- monoclinic ZrVSe2Te2 (Pm, No. 6), [010]–[001] shear strain: +6.75%: DFT (LDA) density of states within about 0.2 eV of the Fermi level 0.584 states/eV per atom, spin polarisation near the Fermi level 58.65 %, largest spin moment on one atom 1.552 μB
- monoclinic CoPt2RuSi4 (Pm, No. 6): LDA (VWN) density of states within about 0.2 eV of the Fermi level 0.298 states/eV per atom, largest spin moment on one atom 0.000 μB
- hexagonal SnReS4 (P-6m2, No. 187): DFT (r2SCAN) density of states within about 0.2 eV of the Fermi level 0.344 states/eV per atom
- Fe3Co2Mn (P-3m1), +1.5% biaxial strain in the (0001) plane: LAK density of states within about 0.2 eV of the Fermi level 0.574 states/eV per atom, spin polarisation near the Fermi level -55.84 %, largest spin moment on one atom 3.123 μB